Relaxed structures from a DFT study of an O vacancy near the interface of Al2SiO5 on GaN(0001)

They can include metastable forms and reference structures, such as a clean host or a free molecule. Learned potentials proposed many of the starting structures, and made any amorphous part.

A reaction's end (Al30Ga75H6N75O75Si15), relaxed in r2SCAN:
276
Lattice="11.4785 0 0 -0.4415 11.47 0 0.5053 -0.5656 23.5528" pbc="T T T"
N 3.583 0.933 0.017
N 10.28 7.84 0.044
N 7.23 8.61 0.028
N 0.989 10.128 0.024
N 0.451 1.669 0.07
N 2.701 3.963 0.065
N 8.062 5.553 0.087
N 9.375 10.868 0.064
Ga 8.448 0.713 0.51
Ga 5.379 1.464 0.534
Ga 3.638 7.547 0.513
Ga 10.663 3.01 0.642
Ga 7.602 3.747 0.635
Ga 1.4 5.287 0.613
Ga 9.88 5.997 0.605
Ga 6.692 6.833 0.632
Ga 0.584 8.321 0.648
Ga 5.841 9.841 0.552
Ga 2.813 10.555 0.584
Ga 2.232 2.196 0.692
Ga 4.465 4.559 0.653
Ga 8.934 9.077 0.723
Ga -0.339 11.373 0.72
N 8.463 0.678 2.483
N 5.391 1.437 2.489
N 3.612 7.552 2.506
N 5.84 9.873 2.515
N 2.75 10.608 2.54
N 2.284 2.186 2.611
N 10.672 2.973 2.585
N 7.594 3.734 2.562
N 4.496 4.499 2.583
N 1.415 5.281 2.563
N 9.82 6.027 2.559
N 6.715 6.801 2.579
N 0.557 8.318 2.575
N 8.941 9.086 2.633
N -0.354 11.366 2.632
Ga 6.711 0.173 3.182
Ga 3.634 0.912 3.204
Ga 8.907 2.448 3.206
Ga 5.822 3.217 3.193
Ga 2.73 3.988 3.215
Ga 11.132 4.756 3.223
Ga 8.045 5.526 3.205
Ga 4.94 6.293 3.192
Ga 1.879 7.047 3.223
Ga 10.27 7.801 3.233
Ga 7.149 8.586 3.211
Ga 4.073 9.33 3.173
Ga 0.997 10.1 3.234
Ga 9.342 10.884 3.234
Ga 0.514 1.691 3.251
N 6.715 0.163 5.142
N 5.827 3.209 5.146
N 4.944 6.269 5.141
N 4.067 9.329 5.136
N 3.626 0.913 5.159
N 0.525 1.678 5.198
N 8.916 2.44 5.159
N 2.733 3.972 5.166
N 11.132 4.739 5.171
N 8.043 5.505 5.157
N 1.862 7.038 5.17
N 10.261 7.803 5.181
N 7.153 8.571 5.164
N 0.978 10.098 5.182
N 9.354 10.871 5.18
Ga 11.563 -0.11 5.833
Ga 8.473 0.665 5.821
Ga 5.387 1.43 5.796
Ga 2.299 2.187 5.812
Ga 10.678 2.957 5.809
Ga 7.592 3.718 5.79
Ga 4.502 4.489 5.785
Ga 1.419 5.252 5.805
Ga 9.809 6.016 5.799
Ga 6.705 6.778 5.78
Ga 3.635 7.546 5.788
Ga 0.548 8.316 5.827
Ga 8.923 9.078 5.803
Ga 5.824 9.846 5.789
Ga 2.747 10.596 5.81
N 4.496 4.479 7.744
N 6.697 6.761 7.735
N 3.638 7.527 7.733
N 5.822 9.839 7.749
N 11.549 -0.123 7.808
N 8.481 0.657 7.788
N 5.38 1.429 7.757
N 2.29 2.174 7.784
N 10.679 2.952 7.771
N 7.593 3.709 7.755
N 1.418 5.244 7.761
N 9.812 6.009 7.755
N 0.555 8.319 7.79
N 8.929 9.066 7.763
N 2.735 10.584 7.777
Ga 8.035 5.504 8.348
Ga 7.152 8.544 8.349
Ga 6.703 0.154 8.377
Ga 3.624 0.891 8.396
Ga 0.511 1.667 8.401
Ga 8.92 2.446 8.405
Ga 5.817 3.219 8.382
Ga 2.742 3.969 8.389
Ga 11.135 4.734 8.382
Ga 4.935 6.251 8.401
Ga 1.889 7.027 8.383
Ga 10.262 7.792 8.382
Ga 4.059 9.293 8.396
Ga 9.339 10.833 8.449
Ga 0.976 10.105 8.455
N 6.691 0.163 10.347
N 8.044 5.512 10.307
N 1.913 7.014 10.328
N 10.296 7.767 10.342
N 7.146 8.521 10.283
N 4.065 9.254 10.345
N 3.618 0.874 10.374
N 0.489 1.657 10.38
N 8.926 2.457 10.402
N 5.815 3.226 10.352
N 2.733 3.959 10.371
N 11.145 4.73 10.364
N 4.929 6.222 10.37
N 0.965 10.124 10.486
N 9.296 10.815 10.467
Ga 5.367 1.429 10.923
Ga 2.277 2.161 10.884
Ga 7.583 3.757 10.917
Ga 1.437 5.263 10.936
Ga 9.8 6.003 10.899
Ga 6.686 6.764 10.91
Ga 0.587 8.277 10.912
Ga 5.83 9.81 10.863
Ga 8.424 0.682 10.989
Ga 10.692 2.966 10.995
Ga 4.485 4.471 11.038
Ga 8.89 8.965 11.023
Ga 2.801 10.542 11.047
Ga 11.491 -0.102 11.056
Ga 3.653 7.5 11.111
H 8.903 8.521 12.503
O 6.759 6.463 12.744
O 1.016 8.094 12.732
O 5.998 9.761 12.661
O 5.39 1.72 12.809
O 2.224 2.039 12.762
O 7.544 3.808 12.829
O 9.701 5.601 12.806
O 3.321 10.322 12.807
O 11.086 0.379 12.937
O 8.233 1.021 12.931
O 11.082 3.148 12.938
O 4.182 4.136 12.922
O 1.222 5.434 12.866
O 3.654 7.105 12.932
Al 11.167 4.84 13.447
Al 0.617 1.785 13.543
Al 6.981 2.214 13.465
Al 8.069 5.428 13.536
Al 3.819 2.114 13.63
Al 2.181 6.683 13.735
Al 9.526 0.172 13.853
O 8.184 10.057 14.037
Si 0.565 8.768 14.124
Si 6.523 10.049 14.093
O 1.26 10.199 14.334
Si 2.848 10.662 14.277
Si 4.246 4.716 14.44
Al 6.238 7.074 14.357
O 10.511 8.667 14.434
O 3.467 0.729 14.641
O 8.045 6.954 14.705
Al 8.86 8.539 14.837
O 5.523 5.566 14.894
O 6.005 8.723 15.045
O 6.453 -0.29 15.108
O 6.67 2.567 15.113
O 3.938 3.19 15.114
O 2.951 5.534 15.094
O 1.247 7.573 15.07
O 0.912 1.89 15.22
O 11.095 5.369 15.185
O 8.572 4.305 15.331
O 9.871 0.755 15.412
O 3.523 9.982 15.678
Si 9.853 4.899 16.159
Si 7.473 3.269 16.271
Al 5.339 10.126 16.346
Al 0.145 6.924 16.407
O 8.777 9.24 16.386
Al 1.125 0.926 16.571
Al 3.283 2.735 16.733
O 0.912 10.7 16.811
Al 2.864 5.32 16.949
Al 9.558 1.166 16.997
O 10.306 3.651 17.04
O 9.748 6.308 16.967
O 1.788 3.682 17.119
O 2.819 1.119 17.248
O 8.07 2.043 17.241
O 6.856 4.354 17.228
Al 2.805 10.746 17.212
O 11.268 8.333 17.347
O 1.489 6.341 17.421
O 4.107 4.097 17.527
O 3.925 6.767 17.663
O 6.661 9.889 17.712
O 6.765 6.983 17.809
Si 8.29 9.628 17.818
O 4.446 10.741 17.845
O 11.335 1.443 17.884
Al 0.293 3.319 17.902
Si 0.519 9.576 17.943
O 9.389 -0.26 18.186
O 2.138 9.221 18.2
Al 8.483 6.777 18.288
Al 5.625 4.149 18.448
Al 2.456 7.484 18.485
Si 5.351 6.982 18.56
O 8.678 8.459 18.844
O 5.965 2.603 19.065
Al 5.523 10.146 19.143
O 11.31 10.328 19.149
Al 10.749 0.213 19.294
Al 7.434 1.816 19.315
O 8.885 5.326 19.251
O 4.925 8.389 19.284
O 11.368 4.047 19.432
O 9.099 2.558 19.506
O 5.386 5.611 19.484
O 7.158 0.086 19.83
H 4.006 0.824 19.841
Si 9.729 4.087 19.75
O 2.064 6.992 20.038
H 3.523 0.312 20.089
O 10.644 0.947 20.919
O 5.352 10.098 21.006
O 2.35 4.723 21.249
O 1.665 -0.377 21.308
O 7.504 2.014 21.277
O 1.454 2.545 21.279
O 9.377 7.29 21.289
O 6.369 7.498 21.277
O 2.919 9.108 21.311
O 8.027 9.855 21.282
O 4.679 2.662 21.383
O 9.998 3.835 21.375
O 6.664 4.443 21.389
O 0.277 6.017 21.437
O 0.222 8.639 21.416
Si 6.767 10.839 21.429
Al 0.447 4.219 21.49
Al 5.664 5.885 21.491
Si 2.424 6.35 21.476
O 4.056 6.709 21.451
Al 4.596 8.489 21.473
Al 9.334 2.15 21.553
Al 7.93 8.143 21.701
Al 0.808 1.01 21.785
Si 6.223 2.963 21.804
Al 3.076 3.211 21.775
Si 10.868 7.305 21.845
Si 1.497 9.593 21.81
H 4.054 0.361 22.549
H 8.549 4.977 22.62
H 9.891 10.228 22.598
N 7.177 -0.317 23.206
N 2.317 6.518 23.332
N 9.417 1.928 23.426
N 4.63 8.751 23.441
N 6.312 2.719 23.534
N 11.687 4.158 23.464
N 5.478 5.713 23.491

A reaction's end (Al30Ga75H6N75O75Si15), relaxed in r2SCAN:
276
Lattice="11.4785 0 0 -0.4415 11.47 0 0.5053 -0.5656 23.5528" pbc="T T T"
N 3.592 0.915 0.029
N 0.995 10.121 0.038
N 0.474 1.653 0.07
N 2.7 3.951 0.076
N 8.08 5.54 0.091
N 10.285 7.833 0.061
N 7.237 8.602 0.053
N 9.381 10.858 0.082
Ga 8.453 0.701 0.518
Ga 5.391 1.484 0.497
Ga 3.641 7.527 0.516
Ga 7.576 3.723 0.569
Ga 4.515 4.496 0.57
Ga 1.416 5.279 0.616
Ga 9.883 5.989 0.603
Ga 6.697 6.814 0.621
Ga 5.842 9.825 0.558
Ga 2.823 10.54 0.58
Ga 2.25 2.184 0.687
Ga 10.694 2.995 0.658
Ga 0.586 8.317 0.652
Ga 8.941 9.065 0.726
Ga -0.329 11.365 0.72
N 8.467 0.669 2.496
N 5.396 1.431 2.482
N 7.596 3.724 2.533
N 4.51 4.478 2.548
N 3.614 7.546 2.524
N 5.843 9.867 2.53
N 2.755 10.604 2.55
N 2.292 2.177 2.615
N 10.688 2.965 2.604
N 1.424 5.277 2.574
N 9.826 6.022 2.568
N 6.722 6.795 2.581
N 0.56 8.316 2.587
N 8.946 9.084 2.644
N -0.349 11.363 2.639
Ga 6.709 0.171 3.175
Ga 3.644 0.909 3.194
Ga 8.908 2.451 3.185
Ga 5.829 3.212 3.17
Ga 2.749 3.983 3.19
Ga 11.141 4.753 3.218
Ga 8.045 5.512 3.182
Ga 4.942 6.271 3.16
Ga 1.883 7.044 3.223
Ga 10.272 7.797 3.229
Ga 7.151 8.578 3.202
Ga 4.075 9.323 3.17
Ga 1.002 10.099 3.231
Ga 9.348 10.881 3.232
Ga 0.528 1.686 3.252
N 6.713 0.168 5.14
N 8.915 2.445 5.147
N 5.827 3.211 5.135
N 8.041 5.506 5.144
N 4.941 6.268 5.124
N 4.065 9.333 5.139
N 3.627 0.916 5.159
N 0.531 1.68 5.2
N 2.737 3.972 5.154
N 11.135 4.742 5.167
N 1.861 7.042 5.173
N 10.26 7.809 5.179
N 7.15 8.576 5.158
N 0.979 10.104 5.182
N 9.355 10.877 5.18
Ga 11.565 -0.105 5.829
Ga 8.47 0.673 5.809
Ga 5.386 1.436 5.791
Ga 2.305 2.194 5.811
Ga 10.679 2.96 5.795
Ga 7.589 3.722 5.777
Ga 4.503 4.492 5.774
Ga 1.425 5.251 5.794
Ga 9.807 6.019 5.781
Ga 6.699 6.779 5.763
Ga 3.638 7.544 5.782
Ga 0.548 8.322 5.82
Ga 8.918 9.082 5.793
Ga 5.823 9.851 5.783
Ga 2.747 10.602 5.81
N 5.374 1.439 7.748
N 7.586 3.718 7.739
N 4.491 4.489 7.732
N 1.421 5.249 7.745
N 9.81 6.019 7.728
N 6.689 6.773 7.715
N 3.637 7.534 7.726
N 8.92 9.079 7.748
N 5.818 9.852 7.739
N 11.55 -0.109 7.798
N 8.474 0.669 7.77
N 2.292 2.187 7.784
N 10.68 2.958 7.751
N 0.553 8.335 7.777
N 2.731 10.598 7.777
Ga 8.031 5.521 8.329
Ga 7.143 8.554 8.346
Ga 6.697 0.167 8.376
Ga 3.623 0.904 8.408
Ga 0.511 1.681 8.402
Ga 8.918 2.46 8.389
Ga 5.807 3.231 8.38
Ga 2.743 3.985 8.401
Ga 11.134 4.745 8.363
Ga 4.934 6.258 8.408
Ga 1.882 7.034 8.374
Ga 10.257 7.804 8.362
Ga 4.057 9.301 8.391
Ga 9.336 10.85 8.431
Ga 0.971 10.119 8.457
N 6.681 0.183 10.334
N 5.794 3.244 10.334
N 11.138 4.746 10.318
N 8.042 5.54 10.266
N 1.889 7.029 10.304
N 10.28 7.797 10.303
N 7.131 8.542 10.274
N 4.055 9.272 10.327
N 3.614 0.894 10.381
N 0.487 1.681 10.372
N 8.923 2.478 10.36
N 2.729 3.984 10.374
N 4.924 6.236 10.37
N 9.292 10.846 10.419
N 0.949 10.15 10.475
Ga 2.274 2.188 10.909
Ga 7.573 3.786 10.878
Ga 1.415 5.28 10.947
Ga 9.802 6.03 10.875
Ga 6.688 6.777 10.928
Ga 0.566 8.293 10.907
Ga 5.818 9.829 10.877
Ga 8.424 0.702 10.971
Ga 5.367 1.453 10.956
Ga 10.681 2.996 10.986
Ga 8.881 9 11.001
Ga 11.471 -0.074 11.06
Ga 4.481 4.492 11.089
Ga 3.628 7.516 11.099
Ga 2.791 10.554 11.054
H 8.937 8.649 12.485
O 7.529 3.845 12.734
O 9.744 5.69 12.733
O 6.779 6.474 12.742
O 0.952 8.094 12.705
O 5.981 9.816 12.664
O 5.421 1.762 12.824
O 2.215 2.071 12.77
O 1.172 5.426 12.845
O 3.312 10.273 12.788
O 11.055 0.4 12.922
O 8.265 1.04 12.856
O 11.062 3.167 12.892
O 3.579 7.114 12.887
O 4.171 4.142 12.952
Al 7.058 2.268 13.426
Al 0.595 1.807 13.533
Al 11.116 4.848 13.491
Al 8.133 5.456 13.551
Al 3.828 2.138 13.686
Al 2.148 6.647 13.738
Al 9.49 0.218 13.902
Si 0.526 8.763 14.111
Si 6.474 10.064 14.122
O 8.133 10.108 14.056
O 1.256 10.178 14.298
Si 2.839 10.635 14.263
Al 6.268 7.08 14.378
O 10.466 8.783 14.375
Si 4.258 4.684 14.508
O 3.446 0.703 14.578
O 8.046 7.08 14.676
O 8.721 4.525 14.937
O 5.51 5.598 14.886
Al 8.848 8.627 14.872
O 2.913 5.521 15.048
O 1.157 7.535 15.043
O 5.954 8.725 15.042
O 7.068 2.407 15.096
O 6.378 -0.306 15.151
O 0.797 1.871 15.21
O 4.013 3.166 15.174
O 11.188 5.275 15.265
O 9.736 0.804 15.47
O 3.489 9.959 15.674
Si 9.775 4.788 16.058
Al 0.076 6.83 16.421
O 8.79 9.301 16.419
Al 5.301 10.075 16.384
Al 1.139 0.901 16.535
Si 6.678 2.451 16.607
H 5.384 1.735 16.836
O 0.829 10.649 16.768
O 10.142 3.422 16.901
Al 2.783 5.305 16.881
Al 9.494 1.351 17.042
O 9.723 6.156 16.98
Al 3.48 2.708 17.124
O 2.797 1.023 17.189
O 1.839 3.606 17.184
Al 2.753 10.691 17.213
O 6.667 3.858 17.339
O 11.203 8.268 17.334
O 4.16 4.385 17.366
O 1.446 6.313 17.424
O 7.76 1.546 17.511
O 3.885 6.866 17.685
O 6.638 9.843 17.741
Al 0.244 3.269 17.778
O 6.714 6.81 17.829
O 11.354 1.414 17.878
Si 0.451 9.533 17.904
Si 8.285 9.633 17.86
O 4.386 10.632 17.898
O 2.068 9.179 18.179
O 9.39 -0.29 18.265
Al 8.443 6.688 18.282
Al 2.396 7.454 18.485
Al 5.419 3.981 18.593
Si 5.299 6.896 18.587
H 4.173 2.538 18.671
O 8.619 8.385 18.827
Al 5.508 10.075 19.176
O 11.314 10.283 19.157
Al 10.781 0.199 19.261
O 11.333 4.075 19.27
O 8.84 5.261 19.287
Al 7.56 1.699 19.362
O 9.198 2.481 19.393
O 4.992 8.314 19.393
O 5.298 5.539 19.563
O 6.307 2.854 19.702
Si 9.743 4.031 19.694
O 7.078 0.036 19.875
O 2.06 6.97 20.061
O 10.699 0.887 20.933
O 5.323 10.076 21.076
O 1.757 -0.383 21.311
O 1.434 2.55 21.296
O 10.071 3.752 21.321
O 2.326 4.723 21.291
O 9.375 7.302 21.311
O 6.374 7.468 21.348
O 8.014 9.857 21.314
O 7.689 1.86 21.35
O 4.641 2.647 21.419
O 0.236 5.996 21.448
O 0.224 8.639 21.443
O 2.926 9.029 21.356
Si 6.283 2.93 21.494
Al 0.45 4.213 21.519
O 6.757 4.475 21.534
Al 5.683 5.845 21.506
Si 2.443 6.348 21.492
O 4.066 6.673 21.51
Al 4.624 8.438 21.465
Si 6.742 10.828 21.462
Al 9.443 2.079 21.602
Al 7.927 8.141 21.711
Al 0.854 0.981 21.771
Al 3.064 3.204 21.774
Si 1.519 9.575 21.813
Si 10.866 7.301 21.852
H 4.05 0.348 22.561
H 8.533 4.974 22.623
H 9.893 10.219 22.616
N 7.181 -0.355 23.255
N 6.336 2.674 23.415
N 2.312 6.508 23.36
N 9.469 1.908 23.476
N 11.693 4.15 23.494
N 5.476 5.699 23.529
N 4.634 8.729 23.473

A reaction's end (Al30Ga75H6N75O75Si15), relaxed in r2SCAN:
276
Lattice="11.4785 0 0 -0.4415 11.47 0 0.5053 -0.5656 23.5528" pbc="T T T"
N 3.583 0.933 0.016
N 10.28 7.841 0.044
N 7.23 8.61 0.028
N 0.989 10.128 0.024
N 0.451 1.669 0.069
N 2.701 3.963 0.064
N 8.062 5.553 0.087
N 9.375 10.868 0.064
Ga 8.447 0.713 0.511
Ga 5.379 1.464 0.533
Ga 3.637 7.547 0.513
Ga 10.663 3.01 0.642
Ga 7.602 3.747 0.635
Ga 1.4 5.287 0.612
Ga 9.879 5.997 0.605
Ga 6.692 6.833 0.632
Ga 0.584 8.321 0.648
Ga 5.84 9.841 0.553
Ga 2.813 10.555 0.584
Ga 2.232 2.195 0.692
Ga 4.464 4.559 0.652
Ga 8.934 9.077 0.723
Ga -0.34 11.373 0.72
N 8.463 0.678 2.483
N 5.391 1.437 2.489
N 3.612 7.552 2.506
N 5.839 9.873 2.515
N 2.75 10.608 2.54
N 2.284 2.186 2.611
N 10.672 2.973 2.585
N 7.594 3.734 2.562
N 4.496 4.499 2.583
N 1.415 5.281 2.563
N 9.82 6.027 2.559
N 6.715 6.801 2.579
N 0.556 8.319 2.575
N 8.941 9.087 2.633
N -0.354 11.366 2.631
Ga 6.711 0.173 3.182
Ga 3.634 0.913 3.203
Ga 8.907 2.448 3.205
Ga 5.822 3.217 3.193
Ga 2.73 3.988 3.215
Ga 11.132 4.756 3.223
Ga 8.045 5.526 3.205
Ga 4.94 6.293 3.192
Ga 1.879 7.047 3.222
Ga 10.27 7.801 3.233
Ga 7.149 8.586 3.211
Ga 4.073 9.33 3.173
Ga 0.996 10.1 3.234
Ga 9.342 10.884 3.234
Ga 0.514 1.691 3.251
N 6.715 0.163 5.142
N 5.827 3.209 5.146
N 4.943 6.27 5.141
N 4.067 9.329 5.135
N 3.626 0.913 5.159
N 0.525 1.678 5.198
N 8.916 2.44 5.159
N 2.732 3.972 5.166
N 11.132 4.739 5.17
N 8.043 5.505 5.157
N 1.862 7.038 5.17
N 10.261 7.803 5.181
N 7.152 8.572 5.164
N 0.977 10.098 5.181
N 9.354 10.871 5.18
Ga 11.563 -0.11 5.833
Ga 8.473 0.665 5.82
Ga 5.387 1.43 5.796
Ga 2.299 2.186 5.812
Ga 10.678 2.958 5.809
Ga 7.592 3.718 5.79
Ga 4.502 4.489 5.785
Ga 1.418 5.252 5.804
Ga 9.808 6.016 5.799
Ga 6.704 6.778 5.78
Ga 3.635 7.546 5.788
Ga 0.547 8.316 5.826
Ga 8.922 9.078 5.803
Ga 5.824 9.846 5.789
Ga 2.746 10.596 5.81
N 4.495 4.479 7.744
N 6.697 6.761 7.735
N 3.638 7.527 7.733
N 5.822 9.839 7.749
N 11.549 -0.123 7.807
N 8.481 0.657 7.788
N 5.38 1.429 7.757
N 2.29 2.174 7.784
N 10.679 2.952 7.771
N 7.593 3.709 7.755
N 1.418 5.244 7.761
N 9.811 6.009 7.755
N 0.555 8.319 7.79
N 8.929 9.066 7.763
N 2.735 10.584 7.777
Ga 8.035 5.504 8.348
Ga 7.152 8.544 8.349
Ga 6.703 0.154 8.377
Ga 3.624 0.891 8.396
Ga 0.511 1.667 8.4
Ga 8.92 2.446 8.405
Ga 5.817 3.219 8.381
Ga 2.741 3.969 8.389
Ga 11.135 4.734 8.382
Ga 4.935 6.252 8.4
Ga 1.889 7.027 8.383
Ga 10.262 7.793 8.381
Ga 4.059 9.293 8.396
Ga 9.339 10.833 8.449
Ga 0.976 10.105 8.455
N 6.691 0.163 10.347
N 8.044 5.512 10.307
N 1.913 7.014 10.328
N 10.295 7.767 10.342
N 7.146 8.521 10.283
N 4.065 9.254 10.345
N 3.618 0.874 10.374
N 0.489 1.657 10.38
N 8.926 2.457 10.402
N 5.815 3.226 10.352
N 2.733 3.959 10.371
N 11.145 4.73 10.363
N 4.929 6.222 10.37
N 0.965 10.124 10.486
N 9.296 10.815 10.467
Ga 5.367 1.429 10.923
Ga 2.277 2.162 10.884
Ga 7.583 3.757 10.917
Ga 1.437 5.263 10.936
Ga 9.799 6.003 10.898
Ga 6.686 6.764 10.91
Ga 0.587 8.277 10.911
Ga 5.83 9.81 10.863
Ga 8.425 0.682 10.989
Ga 10.692 2.966 10.995
Ga 4.485 4.471 11.038
Ga 8.89 8.965 11.023
Ga 2.801 10.542 11.047
Ga 11.491 -0.102 11.055
Ga 3.653 7.5 11.11
H 8.904 8.521 12.503
O 6.76 6.463 12.744
O 1.015 8.095 12.731
O 5.998 9.762 12.661
O 5.391 1.72 12.808
O 2.224 2.038 12.762
O 7.544 3.808 12.828
O 9.702 5.601 12.806
O 3.321 10.321 12.808
O 11.087 0.379 12.936
O 8.234 1.021 12.932
O 11.082 3.149 12.938
O 4.182 4.136 12.922
O 1.222 5.435 12.865
O 3.654 7.105 12.932
Al 11.167 4.84 13.447
Al 0.617 1.785 13.543
Al 6.981 2.214 13.465
Al 8.069 5.428 13.536
Al 3.819 2.114 13.63
Al 2.182 6.683 13.735
Al 9.527 0.172 13.853
O 8.185 10.057 14.037
Si 0.566 8.768 14.124
Si 6.523 10.049 14.094
O 1.26 10.199 14.335
Si 2.848 10.662 14.277
Si 4.247 4.715 14.44
Al 6.238 7.074 14.356
O 10.511 8.665 14.436
O 3.467 0.729 14.642
O 8.044 6.954 14.705
Al 8.86 8.539 14.838
O 5.523 5.566 14.894
O 6.005 8.723 15.044
O 6.454 -0.29 15.109
O 6.67 2.568 15.112
O 3.938 3.19 15.113
O 2.951 5.533 15.093
O 1.249 7.573 15.07
O 0.914 1.892 15.22
O 11.095 5.371 15.185
O 8.573 4.305 15.329
O 9.876 0.752 15.413
O 3.523 9.982 15.679
Si 9.854 4.901 16.158
Si 7.474 3.269 16.269
Al 5.339 10.126 16.346
Al 0.145 6.925 16.406
O 8.775 9.239 16.386
Al 1.125 0.926 16.571
Al 3.283 2.735 16.733
O 0.912 10.7 16.812
Al 2.864 5.321 16.949
Al 9.558 1.165 16.996
O 10.307 3.653 17.04
O 9.747 6.31 16.966
O 1.789 3.683 17.12
O 2.818 1.119 17.249
O 8.072 2.043 17.238
O 6.858 4.355 17.227
Al 2.805 10.747 17.213
O 11.268 8.333 17.347
O 1.488 6.341 17.421
O 4.108 4.098 17.526
O 3.924 6.768 17.663
O 6.66 9.889 17.712
O 6.764 6.983 17.807
Si 8.289 9.627 17.818
O 4.446 10.743 17.846
O 11.334 1.443 17.884
Al 0.293 3.32 17.902
Si 0.519 9.577 17.943
O 9.388 -0.261 18.186
O 2.138 9.221 18.2
Al 8.482 6.777 18.287
Al 5.626 4.149 18.446
Al 2.455 7.484 18.485
Si 5.351 6.983 18.56
O 8.677 8.459 18.845
O 5.966 2.603 19.062
Al 5.523 10.147 19.144
O 11.31 10.328 19.149
Al 10.749 0.214 19.294
Al 7.433 1.816 19.317
O 8.885 5.326 19.251
O 4.926 8.389 19.284
O 11.368 4.047 19.433
O 9.098 2.558 19.505
O 5.387 5.611 19.483
O 7.158 0.086 19.831
H 4.009 0.812 19.839
Si 9.728 4.087 19.75
O 2.064 6.992 20.038
H 3.539 0.299 20.106
O 10.643 0.947 20.919
O 5.352 10.098 21.007
O 2.349 4.723 21.249
O 1.666 -0.377 21.307
O 7.503 2.014 21.277
O 1.454 2.545 21.278
O 9.377 7.289 21.289
O 6.368 7.498 21.277
O 2.919 9.108 21.311
O 8.027 9.855 21.283
O 4.679 2.665 21.381
O 9.997 3.835 21.375
O 6.666 4.443 21.389
O 0.277 6.018 21.437
O 0.221 8.639 21.416
Si 6.766 10.839 21.429
Al 0.447 4.219 21.489
Al 5.664 5.884 21.491
Si 2.424 6.35 21.475
O 4.056 6.709 21.451
Al 4.596 8.489 21.473
Al 9.334 2.15 21.553
Al 7.93 8.143 21.701
Al 0.808 1.009 21.785
Si 6.223 2.964 21.804
Al 3.076 3.211 21.775
Si 10.868 7.306 21.845
Si 1.497 9.593 21.81
H 4.053 0.361 22.547
H 8.549 4.978 22.62
H 9.89 10.228 22.598
N 7.177 -0.317 23.206
N 2.316 6.518 23.332
N 9.417 1.928 23.426
N 4.63 8.75 23.441
N 6.312 2.719 23.534
N 11.687 4.158 23.464
N 5.477 5.713 23.49
